Computed values

Ba2SrSb2 (space group P-3m1) | vdW-DF-cx | compression modulus 30 GPa